First-principles data

| crystal | case | functional | remark | binding energy of H relative to a free H atom (positive if bound), charge state 0 before and after binding [eV] | binding energy (positive if bound) relative to a free H atom, Fermi level at mid-gap of monolayer MoS$_2$ [eV] | energy to remove the bound H as a free atom, with E$_F$ at the CBM of monolayer MoS$_2$ [eV] |
|---|---|---|---|---|---|---|
| O dangling bond (backed by one Si) with added H near the interface of amorphous SiO2 on monolayer MoS2 | 1.1 Å deep in a-SiO$_2$, measured from interface 1 | HSE06+D3(BJ) | one site in one model; a lower structure may be missing; this method missed its lab check | 5.32 | 4.40 | 3.34 |